Calculated properties

## tetragonal O2 Si1 in I-42d, Li atom occupying a Si lattice site (LiSi), 25% Li
LDA results
cell spin magnetic moment: 3 μB
maximum local spin moment: 0.426 μB